compound & symmetry & functional & remark & formation enthalpy [eV atom⁻¹] \\
\hline
orthorhombic copper peroxide & #63 & SevenNet-0 (machine-learned potential) & doubtful: it includes the strain energy of another functional's geometry & -0.06 \\